{"formula": "La4BiSb2N2", "sg": "C2/m", "xc": "r2SCAN+rVV10", "formation energy [eV per atom]": -1.34}